Calculated properties

RPBE ΔSCF on r2SCAN+rVV10 geometries run on adsorbate-free W(110), Cl atom (bonded to Si) of intact adsorbed Si(nPr)Cl3, 0.88 nm⁻² coverage (remark: its lab check passed, but had no case like this; at best metastable, as a reacted form is lower; a charge-transfer final state, so the main line may lie higher) finished: Cl 2p3/2 core-level binding energy relative to EF (calibrated against one experimental peak) = 200.60 eV
rev-vdW-DF2 run on CHCHCCH* → C₂H₂* + CHC* on Hf/N-terminated HfN(100) (remark: this method missed its lab check) finished: activation energy from the adsorbed reactant = 1.34 eV